Computed values

Formula, Method, Remark, Result
bilayer with ZrS₂ on top of PtSe₂, HSE06 with r²SCAN's spin-orbit shift, -, calculated band gap of PtSe₂ 1.741 eV; calculated band gap of ZrS₂ 1.981 eV
"a-ZrO₂/crystalline HfLu interface, interfacial oxygen 4.5 nm⁻²", r2SCAN, a learned potential made the glass, "Φm,vac (separated metal slab) 3.464 eV; work of adhesion Wad for rigid separation 4.895 J/m^2"
tetragonal ZrH₂ (112) grown on cubic CdS (110), r²SCAN+rVV10, -, shortest distance across the interface 2.39 Å; interface dipole Δ -1.47 eV
amorphous Ga0.6Hf0.4O1.7 on 4H-SiC, r²SCAN with hybrid band edges, a learned potential made the glass, valence band offset (barrier for holes) 2.308 eV
"GaSb–Ga0.125Al0.875Sb heterointerface, coherently strained to (001)-oriented Ga0.125Al0.875Sb", HSE06 + SOC, -, CBO (Ga0.125Al0.875Sb − GaSb) 0.533 eV; VBO (GaSb − Ga0.125Al0.875Sb) 0.450 eV; calculated band gap of GaSb 0.487 eV; calculated band gap of Ga0.125Al0.875Sb 1.470 eV
R-3m BaNiF6(11-20) on F-43m AlSb(100), r²SCAN+rVV10, -, separation work 3.11 J/m^2; shortest distance across the interface 1.67 Å; interface dipole Δ 2.02 eV
tetragonal CaMoO₄ (001) grown on orthorhombic Sr₂Sn (100), r²SCAN+rVV10, -, separation work 0.77 J/m^2; shortest distance across the interface 2.47 Å; interface dipole Δ 1.62 eV
a-Nd₀.₆Ga₀.₄O₀.₉₁N₀.₃₉ deposited on InP, dielectric-dependent PBE0, a learned potential made the glass; this method failed its lab check; 4f levels left out, calculated band-gap energy of the gate insulator 3.566 eV
GeO₂ (110) (rutile type) covered by Pt (001), r²SCAN+rVV10, this method failed a lab check: a work of adhesion's change between two substrates, ideal work of separation (W_sep) 1.36 J/m^2; work of adhesion Wad (at most 2γ_metal) 1.36 J/m^2; contact angle (CA) 117 deg
cubic YB₆ (110) grown on tetragonal BaSrTi₂O₆ (100) [perovskite (110)], r²SCAN+rVV10, this method failed a lab check: work of separation, separation work 2.16 J/m^2
Pd/InGaP₂ (001) stack, r2SCAN, -, interfacial energy σ -2.15 J/m^2
tetragonal HfH₂ (101) grown on tetragonal Ba₂ZrO₄ (001), r²SCAN+rVV10, -, shortest distance across the interface 2.14 Å; interface dipole Δ 3.42 eV
"Ca₀.₅Sr₀.₅HfO₃–KNbO₃ heterointerface, coherently strained to (001)-oriented AgTa₀.₂₅Nb₀.₇₅O₃", a dielectric-dependent hybrid + SOC, -, VBO (Ca0.5Sr0.5HfO3 − KNbO3) -0.264 eV; calculated band gap of Ca0.5Sr0.5HfO3 6.305 eV; calculated band gap of KNbO₃ 2.962 eV
tetragonal TeO₂ (100) grown on fcc Cu (111), r²SCAN+rVV10, this method missed its lab check, "film k-value (static, out-of-plane) 21.3"
a-Ga₀.₆Zr₀.₄O₁.₇ deposited on Si, dielectric-dependent PBE0, a learned potential made the glass; this method failed its lab check, calculated band-gap energy of the gate insulator 5.289 eV
fcc Pb (110) grown on tetragonal Bi₂O₂Te (103), r²SCAN+rVV10, this method failed a lab check: work of separation, separation work 0.60 J/m^2